{"compound": "trigonal Al4Sb3As", "space_group": "P3m1", "method": "PET-MAD-S 1.6 (machine-learned potential)", "elastic stiffness c44 [GPa]": 24.56}
{"compound": "rhombohedral GaAlAsSb", "space_group": "R3m", "system": "ε_biax = -1.5% in the (0001) plane", "method": "DFT-PBEsol", "remark": "doubtful: the gap is so narrow that the bands may be inverted", "electron effective mass [mₑ]": 0.20}
{"compound": "monoclinic GeSiN2O", "space_group": "P21", "method": "DFT (LDA)", "volume [Å³/atom]": 12.6}
{"compound": "CdZnTi2O6", "space_group": "R3", "system": "+1% biaxial strain in the (0001) plane", "method": "DFT (LDA)", "volume [Å³/atom]": 10.8}